Computed values

Compound & System & Theory & Remark & Energy relative to 0.5 perovskite CaTiO3 + 0.5 perovskite LaGaO3 [meV per formula unit] \\
\hline
(La, Ga) co-substituted perovskite CaTiO3 (4 La on Ca sites and 4 Ga on Ti sites per 8 formula units) & one quasi-random cell, stress-free & DFT-LDA & not checked against measurements; the perovskite cell's tilts and polarity may come from its cation order & 34.2 \\